| Compound | Symmetry | Case | Functional | Remark | Hf-177 isotropic HFCC [MHz] | ¹⁷⁷Hf anisotropic hyperfine parameter b (A∥ = a + 2b) [MHz] |
|---|---|---|---|---|---|---|
| monoclinic HfO2 | P21/c | Nb on Hf's site next to interstitial O, charge -2, spin 1/2, about C1 symmetry, nucleus: Hf with 8 O at 2.07 to 2.53 Å, 3.37 Å from the atom with the most spin | hybrid DFT (HSE06) | hardly checked against measurements for such a metal; the isotropic part lacks core polarization | 21.0 | -0.40 |